Simulation summary

crystal & symmetry & theory & remark & ΔE$_{mix}$ vs. I$\bar{4}$ Li$_2$InGaS$_4$ and I$\bar{4}$ Na$_2$InGaS$_4$ [meV per atom] \\
\hline
tetragonal NaLiInGaS$_4$ & No. 82 & PBEsol+D3 & doubtful: it includes the strain energy of another functional's geometry & 24.47 \\